Simulation summary

Calculations on an inhibitor layer of hexamethyldisilazane (bound by SiMe3(NHSiMe3) → Si2C6H18N* + ½ H2) on bare Ru(0001) slab (1.57 nm² periodic slab, molecular surface concentration 0.6 nm⁻²) with r2SCAN+rVV10 yield a fractional surface coverage by the molecules' van der Waals spheres of 0.33, a D_max of the openings in the layer of 7.2 Å and a mean height of the topmost atoms of the molecules above the surface of 5.8 Å.

Calculations on an inhibitor layer of HCOOH (bound by HCOOH + OH* → CHO2* + H2O) on methylated amorphous SiO2 with 2.8 Si-CH3/nm² and 1.4 OH/nm² (model of SiOCH) (1.45 nm² periodic slab, molecular surface concentration 0.7 nm⁻²) with r2SCAN+rVV10 (remark: one patch of a glass that a learned potential made; the slab may have a lower form) yield a fractional surface coverage by the molecules' van der Waals spheres of 0.10, a D_max of the openings in the layer of 12.4 Å and a mean height of the topmost atoms of the molecules above the surface of 1.1 Å.

With r2SCAN+rVV10, we obtain for an inhibitor layer of isopropanol (bound by iPrOH → C3H7O* + H*, opening a bond of the surface) on amorphous Si3N4 with 4.3 NH2 and 4.3 NH per nm² (1.16 nm² cell, 0.9 molecules per nm²) (remark: one patch of a glass that a learned potential made; sensitive to the site; the slab has a lower form; this layer may not form) a fractional surface coverage by the molecules' van der Waals spheres of 0.23, a D_max of the openings in the layer of 8.8 Å and a mean height of the topmost atoms of the molecules above the surface of 4.1 Å.